{"formula": "Rb3KZn2Pb2", "sg": "Pm", "case": "(001)-plane biaxial strain: -0.75%", "xc": "r²SCAN", "longest Zn bond length in the first coordination shell [angstrom]": 2.659, "relative change in the (001) interplanar spacing [%]": 0.951}
{"formula": "Rh3Zn", "sg": "Imm2", "case": "+1.5% biaxial strain in the (100) plane", "xc": "r²SCAN", "longest Zn bond length in the first coordination shell [angstrom]": 2.753, "relative change in the (100) interplanar spacing [%]": -1.069}
{"formula": "wurtzite-stannite copper zinc silicon selenide", "case": "2 GPa", "xc": "r²SCAN", "longest Zn bond length in the first coordination shell [angstrom]": 2.472, "volume change [%]": -2.624}